DFT results

[HSE06 hybrid DFT] Ta4Pb3O13 in R3m: theoretical least direct gap = 4.21 eV, theoretical band gap with spin-orbit coupling = 3.92 eV, density = 8.71 g/cm³, energy above competing phases = 11 meV/atom